Relaxed structures from a DFT study of Ta substituting for Al at the Σ3 (112)[1-10] symmetric tilt grain boundary in CsCl-type RhAl

They can include metastable forms and reference structures, such as a clean host or a free molecule. Learned potentials proposed many of the starting structures, and made any amorphous part.

A periodic cell (Al95Rh96Ta), relaxed in r2SCAN with the first 24 atoms held:
192
Lattice="8.4246 5.159 0 -8.4246 5.159 0 0 0 29.5467" pbc="T T T"
Rh -2.107 2.631 0
Rh 2.106 2.631 0
Al -6.319 5.204 0
Al -2.106 5.204 0
Al 2.106 5.204 0
Al 6.318 5.204 0
Rh -2.106 7.79 0
Rh 2.106 7.79 0
Al 0 1.769 1.339
Al -4.212 6.928 1.339
Al 0 6.928 1.339
Al 4.212 6.928 1.339
Rh -4.213 4.329 1.374
Rh 0 4.329 1.374
Rh 4.213 4.329 1.374
Rh 0 9.488 1.374
Al 0 1.769 28.207
Rh -4.213 4.329 28.173
Rh 0 4.329 28.173
Rh 4.213 4.329 28.173
Al -4.212 6.928 28.207
Al 0 6.928 28.207
Al 4.212 6.928 28.207
Rh 0 9.488 28.173
Al -2.105 3.46 2.478
Al 2.107 3.461 2.478
Rh -6.318 6.054 2.507
Rh -2.105 6.054 2.507
Rh 2.107 6.054 2.507
Rh 6.319 6.054 2.507
Al -2.105 8.62 2.477
Al 2.107 8.62 2.478
Al 0.002 0.019 3.723
Al -4.21 5.177 3.723
Al 0.002 5.177 3.723
Al 4.214 5.178 3.723
Rh -4.211 2.592 3.772
Rh 0.002 2.592 3.772
Rh 4.213 2.592 3.771
Rh 0.002 7.751 3.771
Al -2.104 1.728 4.939
Al 2.109 1.728 4.939
Rh -6.315 4.312 4.949
Rh -2.103 4.312 4.948
Rh 2.108 4.312 4.949
Rh 6.321 4.312 4.948
Al -2.104 6.886 4.935
Al 2.109 6.887 4.939
Rh 0.004 0.863 6.17
Al -4.209 3.449 6.168
Al 0.003 3.449 6.168
Al 4.215 3.449 6.165
Rh -4.208 6.021 6.169
Rh 0.004 6.021 6.169
Rh 4.216 6.022 6.17
Al 0.005 8.608 6.165
Rh -2.101 2.584 7.378
Rh 2.111 2.583 7.38
Al -6.312 5.163 7.377
Al -2.101 5.161 7.376
Al 2.11 5.163 7.377
Al 6.323 5.163 7.372
Rh -2.101 7.74 7.372
Rh 2.111 7.742 7.38
Al 0.006 1.718 8.59
Rh -4.207 4.303 8.59
Rh 0.006 4.303 8.59
Rh 4.216 4.303 8.585
Al -4.207 6.875 8.587
Al 0.006 6.874 8.587
Al 4.218 6.877 8.59
Rh 0.008 9.462 8.585
Al -2.099 3.437 9.817
Al 2.114 3.439 9.819
Rh -6.309 6.014 9.811
Rh -2.099 6.01 9.806
Rh 2.11 6.014 9.811
Rh 6.325 6.01 9.801
Al -2.099 8.59 9.789
Al 2.112 8.598 9.819
Rh 0.013 2.572 10.993
Al -4.203 5.147 11.036
Al 0.006 5.147 11.036
Al 4.215 5.148 11.025
Rh -4.196 7.737 10.986
Rh 0 7.738 10.986
Rh 4.215 7.732 10.994
Al 0.012 10.307 11.025
Rh 6.327 4.26 12.233
Al -2.097 1.72 12.255
Al 2.129 1.71 12.279
Rh -6.311 4.275 12.257
Rh -2.098 4.269 12.256
Rh 2.115 4.275 12.257
Al -2.097 6.851 12.276
Al 2.101 6.869 12.278
Rh -0.011 0.828 13.393
Al -4.209 3.401 13.427
Al 0.014 3.401 13.426
Al 4.194 3.376 13.425
Rh -4.198 5.99 13.392
Rh 0.005 5.991 13.393
Rh 4.242 5.987 13.393
Al 0.035 8.536 13.425
Rh 2.101 2.534 14.773
Rh -2.095 2.56 14.773
Al -6.304 5.121 14.773
Al -2.096 5.12 14.773
Al 2.113 5.121 14.773
Ta 6.327 5.101 14.773
Rh -2.097 7.7 14.773
Rh 2.131 7.693 14.773
Al -4.209 3.402 16.12
Al 0.014 3.402 16.12
Al 4.194 3.377 16.121
Al 0.035 8.537 16.122
Rh -0.011 0.829 16.153
Rh -4.199 5.992 16.154
Rh 0.005 5.992 16.154
Rh 4.242 5.988 16.153
Al -2.098 1.72 17.292
Al 2.128 1.711 17.268
Rh -6.311 4.276 17.29
Rh -2.098 4.269 17.291
Rh 2.115 4.276 17.29
Rh 6.326 4.26 17.313
Al -2.098 6.851 17.271
Al 2.1 6.869 17.268
Al -4.203 5.148 18.511
Al 0.005 5.148 18.51
Al 4.215 5.149 18.521
Al 0.012 10.308 18.521
Rh 0.013 2.573 18.553
Rh -4.196 7.738 18.56
Rh 0 7.738 18.56
Rh 4.215 7.732 18.553
Al -2.099 3.437 19.729
Al 2.114 3.44 19.728
Rh -6.309 6.015 19.735
Rh -2.1 6.011 19.741
Rh 2.11 6.015 19.735
Rh 6.325 6.011 19.745
Al 2.112 8.599 19.728
Al -2.099 8.591 19.758
Al 0.006 1.719 20.957
Rh -4.207 4.303 20.956
Rh 0.006 4.303 20.956
Rh 4.216 4.304 20.962
Al -4.207 6.875 20.96
Al 0.006 6.875 20.959
Al 4.217 6.878 20.957
Rh 0.008 9.463 20.962
Rh -2.101 2.585 22.169
Rh 2.111 2.583 22.167
Al -6.312 5.163 22.169
Al -2.101 5.161 22.17
Al 2.11 5.163 22.169
Al 6.323 5.164 22.174
Rh -2.102 7.741 22.175
Rh 2.111 7.742 22.166
Rh 0.004 0.863 23.377
Al -4.209 3.45 23.378
Al 0.003 3.45 23.378
Al 4.215 3.45 23.381
Rh -4.208 6.022 23.378
Rh 0.004 6.022 23.378
Rh 4.216 6.023 23.377
Al 0.005 8.609 23.381
Al -2.104 1.729 24.608
Al 2.109 1.728 24.607
Rh -6.315 4.312 24.597
Rh -2.104 4.312 24.598
Rh 2.108 4.312 24.597
Rh 6.321 4.312 24.599
Al -2.104 6.886 24.611
Al 2.109 6.887 24.607
Al 0.002 0.019 25.823
Rh -4.211 2.592 25.775
Rh 0.002 2.592 25.775
Rh 4.213 2.592 25.776
Al -4.21 5.178 25.824
Al 0.002 5.177 25.824
Al 4.214 5.178 25.824
Rh 0.002 7.751 25.776
Rh -6.317 6.054 27.039
Rh -2.105 6.054 27.04
Rh 2.107 6.054 27.039
Rh 6.319 6.055 27.039
Al -2.105 3.461 27.069
Al 2.107 3.461 27.069
Al -2.105 8.62 27.069
Al 2.107 8.62 27.069

A periodic cell (Al95Rh96Ta), relaxed in r2SCAN with the first 24 atoms held:
192
Lattice="8.4246 5.159 0 -8.4246 5.159 0 0 0 29.5467" pbc="T T T"
Rh -2.107 2.631 0
Rh 2.106 2.631 0
Al -6.319 5.204 0
Al -2.106 5.204 0
Al 2.106 5.204 0
Al 6.318 5.204 0
Rh -2.106 7.79 0
Rh 2.106 7.79 0
Al 0 1.769 1.339
Al -4.212 6.928 1.339
Al 0 6.928 1.339
Al 4.212 6.928 1.339
Rh -4.213 4.329 1.374
Rh 0 4.329 1.374
Rh 4.213 4.329 1.374
Rh 0 9.488 1.374
Al 0 1.769 28.207
Rh -4.213 4.329 28.173
Rh 0 4.329 28.173
Rh 4.213 4.329 28.173
Al -4.212 6.928 28.207
Al 0 6.928 28.207
Al 4.212 6.928 28.207
Rh 0 9.488 28.173
Al -2.105 3.461 2.476
Al 2.107 3.461 2.478
Rh -6.318 6.055 2.507
Rh -2.105 6.055 2.506
Rh 2.107 6.055 2.507
Rh 6.319 6.054 2.507
Al -2.105 8.62 2.477
Al 2.107 8.62 2.478
Al 0.002 0.02 3.724
Al -4.211 5.179 3.722
Al 0.003 5.179 3.722
Al 4.214 5.179 3.723
Rh -4.21 2.593 3.77
Rh 0.002 2.593 3.771
Rh 4.214 2.594 3.772
Rh 0.002 7.753 3.772
Al -2.103 1.729 4.938
Al 2.108 1.73 4.937
Rh -6.315 4.315 4.95
Rh -2.103 4.314 4.946
Rh 2.109 4.315 4.949
Rh 6.321 4.315 4.949
Al -2.103 6.89 4.936
Al 2.11 6.889 4.937
Rh 0.004 0.865 6.171
Al -4.209 3.451 6.164
Al 0.005 3.45 6.164
Al 4.216 3.453 6.168
Rh -4.209 6.025 6.169
Rh 0.005 6.026 6.169
Rh 4.216 6.024 6.171
Al 0.004 8.612 6.168
Rh -2.102 2.584 7.377
Rh 2.11 2.586 7.378
Al -6.313 5.167 7.377
Al -2.101 5.16 7.358
Al 2.111 5.166 7.377
Al 6.324 5.165 7.378
Rh -2.101 7.745 7.376
Rh 2.112 7.745 7.378
Al 0.004 1.72 8.59
Rh -4.203 4.306 8.584
Rh 0.002 4.306 8.584
Rh 4.215 4.307 8.592
Al -4.21 6.882 8.588
Al 0.01 6.881 8.588
Al 4.221 6.879 8.59
Rh 0.009 9.466 8.592
Al -2.099 3.436 9.817
Al 2.096 3.449 9.811
Rh -6.315 6.022 9.811
Rh -2.1 6.01 9.798
Rh 2.116 6.022 9.81
Rh 6.326 6.017 9.814
Al -2.099 8.61 9.809
Al 2.131 8.608 9.811
Rh -4.198 2.576 10.995
Rh 0.003 2.576 10.996
Rh 4.202 2.585 10.995
Al -4.222 5.138 11.027
Al 0.025 5.138 11.027
Al -8.412 5.155 11.04
Al 4.214 5.155 11.04
Rh 0.026 7.745 10.995
Al -2.097 1.701 12.297
Al 2.101 1.71 12.29
Rh -2.098 4.248 12.277
Rh -6.307 4.271 12.261
Rh 2.111 4.27 12.261
Rh 6.327 4.289 12.271
Ta -2.098 6.854 12.323
Al 2.129 6.869 12.289
Rh 0.009 0.838 13.398
Al -4.211 3.384 13.446
Al 0.016 3.384 13.447
Rh -4.236 5.977 13.41
Rh 0.043 5.979 13.41
Rh 4.222 5.996 13.398
Al 4.189 3.419 13.458
Al 0.04 8.579 13.457
Rh -2.096 2.531 14.785
Rh 2.115 2.536 14.788
Al -6.336 5.114 14.805
Al -2.096 5.101 14.819
Al 2.144 5.115 14.804
Al 6.327 5.127 14.798
Rh -2.095 7.701 14.8
Rh 2.119 7.696 14.787
Al -4.204 3.391 16.128
Al 0.009 3.39 16.128
Al 4.221 3.394 16.14
Al 0.009 8.553 16.14
Rh 0.006 0.832 16.165
Rh -4.206 5.992 16.164
Rh 0.011 5.991 16.164
Rh 4.224 5.991 16.165
Al -2.098 1.7 17.273
Al 2.112 1.702 17.271
Rh -6.308 4.268 17.3
Rh -2.098 4.264 17.3
Rh 2.112 4.267 17.3
Rh 6.326 4.264 17.307
Al -2.098 6.854 17.283
Al 2.117 6.861 17.271
Al -4.205 5.145 18.516
Al 0.007 5.145 18.516
Al 4.22 5.146 18.517
Al 0.007 10.305 18.517
Rh 0.007 2.572 18.563
Rh -4.207 7.73 18.565
Rh 0.009 7.73 18.565
Rh 4.22 7.731 18.563
Al -2.1 3.434 19.734
Al 2.112 3.435 19.733
Rh -6.312 6.009 19.741
Rh -2.1 6.009 19.744
Rh 2.113 6.009 19.741
Rh 6.325 6.011 19.744
Al -2.099 8.594 19.735
Al 2.113 8.594 19.733
Al 0.005 1.714 20.96
Rh -4.207 4.301 20.962
Rh 0.006 4.3 20.962
Rh 4.217 4.301 20.961
Al -4.207 6.873 20.961
Al 0.006 6.873 20.961
Al 4.218 6.873 20.96
Rh 0.006 9.459 20.961
Rh -2.102 2.581 22.171
Rh 2.111 2.58 22.17
Al -6.314 5.16 22.171
Al -2.102 5.16 22.172
Al 2.111 5.16 22.171
Al 6.323 5.16 22.171
Rh -2.101 7.739 22.171
Rh 2.111 7.739 22.17
Rh 0.004 0.86 23.378
Al -4.209 3.447 23.381
Al 0.004 3.447 23.381
Al 4.216 3.447 23.38
Rh -4.209 6.019 23.379
Rh 0.004 6.019 23.379
Rh 4.216 6.019 23.378
Al 0.004 8.606 23.38
Al -2.104 1.726 24.609
Al 2.109 1.726 24.608
Rh -6.316 4.31 24.598
Rh -2.104 4.31 24.599
Rh 2.109 4.31 24.598
Rh 6.321 4.31 24.599
Al -2.104 6.885 24.609
Al 2.109 6.885 24.609
Al 0.002 0.017 25.824
Rh -4.211 2.591 25.776
Rh 0.002 2.59 25.776
Rh 4.214 2.591 25.776
Al -4.21 5.176 25.824
Al 0.002 5.176 25.824
Al 4.214 5.176 25.824
Rh 0.001 7.75 25.776
Rh -6.317 6.053 27.039
Rh -2.105 6.053 27.039
Rh 2.107 6.053 27.039
Rh 6.319 6.053 27.039
Al -2.105 3.46 27.069
Al 2.107 3.46 27.069
Al -2.105 8.619 27.069
Al 2.107 8.619 27.069

A periodic cell (Al95Rh96Ta), relaxed in r2SCAN with the first 24 atoms held:
192
Lattice="8.4246 5.159 0 -8.4246 5.159 0 0 0 29.5467" pbc="T T T"
Rh -2.107 2.631 0
Rh 2.106 2.631 0
Al -6.319 5.204 0
Al -2.106 5.204 0
Al 2.106 5.204 0
Al 6.318 5.204 0
Rh -2.106 7.79 0
Rh 2.106 7.79 0
Al 0 1.769 1.339
Al -4.212 6.928 1.339
Al 0 6.928 1.339
Al 4.212 6.928 1.339
Rh -4.213 4.329 1.374
Rh 0 4.329 1.374
Rh 4.213 4.329 1.374
Rh 0 9.488 1.374
Al 0 1.769 28.207
Rh -4.213 4.329 28.173
Rh 0 4.329 28.173
Rh 4.213 4.329 28.173
Al -4.212 6.928 28.207
Al 0 6.928 28.207
Al 4.212 6.928 28.207
Rh 0 9.488 28.173
Al -2.105 3.463 2.477
Al 2.107 3.464 2.478
Rh -6.318 6.057 2.507
Rh -2.105 6.057 2.507
Rh 2.107 6.057 2.507
Rh 6.319 6.057 2.507
Al -2.105 8.622 2.478
Al 2.107 8.622 2.478
Al 0.002 0.024 3.723
Al -4.21 5.183 3.721
Al 0.002 5.183 3.723
Al 4.215 5.183 3.723
Rh -4.211 2.597 3.771
Rh 0.001 2.597 3.772
Rh 4.214 2.597 3.771
Rh 0.002 7.756 3.771
Al -2.104 1.735 4.939
Al 2.108 1.735 4.938
Rh -6.315 4.32 4.947
Rh -2.103 4.319 4.948
Rh 2.109 4.32 4.949
Rh 6.321 4.32 4.949
Al -2.103 6.894 4.937
Al 2.109 6.894 4.939
Rh 0.004 0.873 6.17
Al -4.208 3.458 6.166
Al 0.003 3.459 6.166
Al 4.216 3.46 6.164
Rh -4.208 6.031 6.167
Rh 0.004 6.032 6.17
Rh 4.216 6.031 6.17
Al 0.005 8.618 6.166
Rh -2.101 2.595 7.377
Rh 2.111 2.595 7.376
Al -6.313 5.173 7.375
Al -2.101 5.173 7.375
Al 2.111 5.175 7.377
Al 6.324 5.175 7.377
Rh -2.101 7.754 7.376
Rh 2.112 7.755 7.377
Al 0.008 1.733 8.587
Rh -4.206 4.316 8.585
Rh 0.004 4.317 8.587
Rh 4.218 4.312 8.588
Al -4.206 6.889 8.579
Al 0.005 6.891 8.588
Al 4.218 6.89 8.589
Rh 0.008 9.476 8.587
Al -2.1 3.452 9.816
Al 2.11 3.454 9.812
Rh -6.303 6.031 9.806
Rh -2.108 6.032 9.806
Rh 2.108 6.029 9.806
Rh 6.331 6.029 9.805
Al -2.096 8.613 9.813
Al 2.116 8.61 9.816
Rh -4.204 2.597 10.991
Rh 0.007 2.594 10.987
Rh 4.22 2.605 11.017
Al -8.394 5.173 11.026
Al -4.204 5.16 11.027
Al -0.015 5.174 11.026
Al 4.22 5.18 11.012
Rh 0.01 7.753 10.986
Rh 2.082 4.295 12.245
Rh 6.36 4.295 12.246
Al -2.088 1.725 12.281
Al 2.099 1.707 12.28
Rh -6.309 4.28 12.254
Rh -2.098 4.279 12.254
Al -2.081 6.865 12.278
Al 2.105 6.885 12.28
Rh 0.014 0.855 13.391
Al -4.203 3.419 13.437
Al -0.008 3.412 13.438
Rh -4.202 5.992 13.378
Rh 0.005 6.014 13.391
Rh 4.222 6.022 13.366
Al 0.025 8.572 13.438
Ta 4.221 3.444 13.517
Rh -2.098 2.55 14.773
Rh 2.092 2.557 14.795
Al -6.309 5.13 14.781
Al -2.095 5.129 14.782
Al 2.079 5.146 14.796
Al 6.365 5.146 14.795
Rh -2.072 7.716 14.794
Rh 2.118 7.71 14.771
Al -4.204 3.375 16.116
Al -0.007 3.386 16.13
Rh 4.221 5.95 16.144
Al 0.024 8.546 16.13
Rh 0.006 0.825 16.167
Al 4.221 3.371 16.241
Rh -4.204 5.992 16.156
Rh 0.011 5.984 16.167
Al -2.104 1.688 17.259
Al 2.11 1.684 17.273
Rh -6.304 4.254 17.293
Rh -2.105 4.255 17.293
Rh 2.1 4.25 17.312
Rh 6.34 4.251 17.311
Al -2.094 6.843 17.273
Al 2.119 6.847 17.259
Al -4.205 5.131 18.508
Al 0.001 5.134 18.517
Al 4.219 5.133 18.516
Rh 4.219 7.711 18.547
Al 0.013 10.293 18.516
Rh 0.004 2.56 18.563
Rh -4.205 7.71 18.588
Rh 0.011 7.719 18.563
Al -2.101 3.423 19.727
Al 2.108 3.425 19.736
Rh -6.312 5.998 19.743
Rh -2.1 5.998 19.743
Rh 2.113 6 19.738
Rh 6.324 6 19.738
Al -2.095 8.584 19.736
Al 2.114 8.582 19.727
Al 0.005 1.705 20.959
Rh -4.207 4.286 20.954
Rh 0.005 4.291 20.961
Rh 4.218 4.29 20.964
Al -4.207 6.859 20.972
Al 0.006 6.864 20.959
Al 4.218 6.862 20.956
Rh 0.006 9.45 20.961
Rh -2.102 2.572 22.168
Rh 2.11 2.572 22.172
Al -6.314 5.15 22.17
Al -2.101 5.15 22.17
Al 2.111 5.152 22.169
Al 6.323 5.152 22.169
Rh -2.101 7.731 22.172
Rh 2.111 7.731 22.168
Rh 0.003 0.854 23.378
Al -4.209 3.439 23.378
Al 0.003 3.441 23.38
Al 4.216 3.441 23.381
Rh -4.209 6.011 23.379
Rh 0.004 6.013 23.378
Rh 4.216 6.013 23.378
Al 0.004 8.6 23.38
Al -2.104 1.721 24.607
Al 2.108 1.721 24.609
Rh -6.316 4.305 24.598
Rh -2.104 4.305 24.598
Rh 2.108 4.305 24.598
Rh 6.321 4.305 24.598
Al -2.103 6.88 24.609
Al 2.109 6.88 24.607
Al 0.002 0.014 25.823
Rh -4.211 2.587 25.775
Rh 0.001 2.587 25.775
Rh 4.214 2.587 25.775
Al -4.21 5.172 25.824
Al 0.002 5.173 25.823
Al 4.214 5.173 25.823
Rh 0.002 7.747 25.776
Rh -6.317 6.051 27.039
Rh -2.105 6.051 27.039
Rh 2.107 6.052 27.039
Rh 6.319 6.052 27.039
Al -2.105 3.458 27.069
Al 2.107 3.458 27.069
Al -2.105 8.617 27.069
Al 2.107 8.617 27.069

A slab (Al95Rh96Ta), relaxed in r2SCAN with the first 24 atoms held:
192
Lattice="8.4246 5.159 0 -8.4246 5.159 0 0 0 41.01" pbc="T T F"
Rh -4.213 4.344 18.525
Rh 0 4.344 18.525
Rh 4.213 4.344 18.525
Rh 0 9.503 18.525
Al 0 1.785 18.557
Al -4.212 6.944 18.557
Al 0 6.944 18.557
Al 4.212 6.944 18.557
Rh -2.107 2.648 19.896
Rh 2.106 2.648 19.896
Al -6.319 5.22 19.896
Al -2.106 5.22 19.896
Al 2.106 5.22 19.896
Al 6.318 5.22 19.896
Rh -2.106 7.807 19.896
Rh 2.106 7.807 19.896
Al 0 1.784 21.236
Al -4.212 6.943 21.236
Al 0 6.943 21.236
Al 4.212 6.943 21.236
Rh -4.213 4.344 21.27
Rh 0 4.344 21.27
Rh 4.213 4.344 21.27
Rh 0 9.503 21.27
Al -4.217 3.427 6.515
Al -0.005 3.427 6.515
Al 4.207 3.427 6.515
Al -0.005 8.586 6.515
Rh -0.005 0.837 6.589
Rh -4.217 5.996 6.589
Rh -0.005 5.996 6.589
Rh 4.207 5.996 6.589
Al -2.112 1.679 7.528
Al 2.1 1.679 7.528
Al -2.112 6.838 7.528
Al 2.1 6.838 7.528
Rh -6.323 4.235 7.653
Rh -2.111 4.235 7.653
Rh 2.101 4.235 7.653
Rh 6.313 4.235 7.653
Rh -0.007 2.572 8.917
Al -4.219 5.158 8.86
Al -0.006 5.158 8.86
Al 4.206 5.158 8.86
Al 8.418 5.158 8.86
Rh -4.219 7.731 8.917
Rh -0.007 7.731 8.917
Rh 4.206 7.731 8.917
Al -2.113 3.444 10.04
Al 2.1 3.444 10.04
Al -2.113 8.603 10.04
Al 2.1 8.603 10.04
Rh -6.325 6.027 10.103
Rh -2.113 6.027 10.103
Rh 2.1 6.027 10.103
Rh 6.312 6.027 10.103
Al -0.006 1.726 11.296
Rh -4.218 4.305 11.306
Rh -0.006 4.305 11.306
Rh 4.206 4.305 11.306
Al -4.218 6.885 11.296
Al -0.006 6.885 11.296
Al 4.207 6.885 11.296
Rh -0.006 9.464 11.306
Rh -2.111 2.603 12.523
Rh 2.101 2.603 12.523
Al -6.323 5.175 12.502
Al -2.111 5.175 12.502
Al 2.101 5.175 12.502
Al 6.314 5.175 12.502
Rh -2.112 7.762 12.523
Rh 2.101 7.762 12.523
Rh -0.004 0.877 13.722
Al -4.216 3.464 13.722
Al -0.004 3.464 13.722
Al 4.208 3.464 13.722
Rh -4.216 6.036 13.722
Rh -0.004 6.036 13.722
Rh 4.208 6.036 13.722
Al -0.004 8.623 13.722
Al -2.109 1.745 14.948
Al 2.103 1.745 14.948
Rh -6.322 4.331 14.946
Rh -2.109 4.331 14.946
Rh 2.103 4.331 14.946
Rh 6.315 4.331 14.946
Al -2.109 6.904 14.948
Al 2.103 6.904 14.948
Rh -4.214 2.608 16.124
Rh -0.002 2.608 16.124
Rh 4.21 2.608 16.124
Rh -0.002 7.767 16.124
Al -0.002 0.035 16.17
Al -4.215 5.194 16.169
Al -0.002 5.194 16.169
Al 4.21 5.194 16.169
Al -2.107 3.477 17.414
Al 2.105 3.477 17.414
Rh -6.319 6.07 17.388
Rh -2.107 6.07 17.388
Rh 2.105 6.07 17.388
Rh 6.317 6.07 17.388
Al -2.107 8.636 17.414
Al 2.105 8.636 17.414
Al -2.107 3.478 22.376
Al 2.105 3.478 22.377
Rh -6.32 6.071 22.406
Rh -2.107 6.071 22.406
Rh 2.105 6.071 22.407
Rh 6.317 6.071 22.406
Al -2.107 8.636 22.377
Al 2.105 8.636 22.376
Al -0.002 0.037 23.624
Al -4.215 5.196 23.623
Al -0.002 5.196 23.624
Al 4.21 5.196 23.624
Rh -4.214 2.611 23.671
Rh -0.002 2.611 23.671
Rh 4.21 2.612 23.671
Rh -0.002 7.77 23.671
Al -2.11 1.747 24.84
Al 2.103 1.748 24.84
Rh -2.109 4.331 24.85
Al -2.109 6.906 24.839
Al 2.104 6.906 24.84
Rh -6.322 4.331 24.85
Rh 2.103 4.331 24.852
Rh 6.315 4.332 24.851
Rh -0.005 0.887 26.072
Al -4.217 3.47 26.073
Al -0.005 3.471 26.073
Al 4.208 3.472 26.073
Rh -4.217 6.045 26.069
Rh -0.004 6.046 26.072
Rh 4.208 6.045 26.073
Al -0.004 8.63 26.073
Rh -2.112 2.602 27.282
Rh 2.1 2.604 27.28
Al -6.324 5.182 27.277
Al -2.112 5.182 27.277
Al 2.101 5.183 27.281
Al 6.312 5.183 27.281
Rh -2.111 7.763 27.28
Rh 2.101 7.761 27.281
Al -0.006 1.741 28.508
Rh -4.219 4.325 28.487
Rh -0.008 4.328 28.488
Rh 4.206 4.323 28.495
Al -4.219 6.9 28.499
Al -0.007 6.9 28.508
Al 4.205 6.898 28.514
Rh -0.005 9.487 28.488
Al -2.116 3.447 29.709
Al 2.099 3.451 29.716
Rh -6.317 6.033 29.699
Rh -2.124 6.033 29.699
Rh 2.097 6.026 29.708
Rh 6.313 6.025 29.708
Al -2.114 8.61 29.716
Al 2.101 8.606 29.709
Rh -4.222 2.596 30.916
Rh -0.011 2.599 30.903
Rh 4.203 2.601 30.939
Rh -0.006 7.758 30.903
Al 0.013 0.02 30.958
Al -4.221 5.172 30.968
Al -0.031 5.179 30.957
Al 4.204 5.172 30.974
Al -2.111 1.72 32.147
Rh -6.317 4.298 32.089
Rh -2.126 4.296 32.089
Rh 2.061 4.295 32.105
Rh 6.345 4.293 32.105
Al 2.092 6.881 32.147
Al 2.09 1.712 32.154
Al -2.107 6.87 32.153
Rh 0 0.807 33.349
Rh -0.019 5.965 33.349
Rh -4.22 5.945 33.386
Rh 4.202 5.97 33.368
Al -4.222 3.417 33.518
Al -0.041 3.415 33.478
Al 0.022 8.574 33.477
Ta 4.202 3.427 33.559
Rh -2.119 2.548 34.415
Rh 2.099 7.708 34.414
Rh 2.058 2.572 34.459
Al -6.346 5.129 34.499
Al -2.097 5.127 34.498
Rh -2.077 7.729 34.459
Al 2.056 5.168 34.559
Al 6.347 5.168 34.556
